Bi2PaMoO8 (Cmmm) by r2SCAN → shortest Mo–O distance 1.83 Å, shortest Pa–O distance 2.17 Å, shortest Bi–O distance 2.24 Å